First-principles data

[one-shot HSE06 on r2SCAN+rVV10 orbitals and geometries] unsupported 6-cation-layer HfO2 (010) slab cleaved from the monoclinic P21/c phase, HCl adsorbed on both faces, 2 per 26 Å² on each (remark: not checked against measurements; sensitive to the arrangement of H; the k-mesh can miss a band edge): ionisation energy (mean of both faces) = 8.51 eV, electron affinity (mean of both faces) = 3.40 eV, calculated band gap (counting any surface states) = 5.12 eV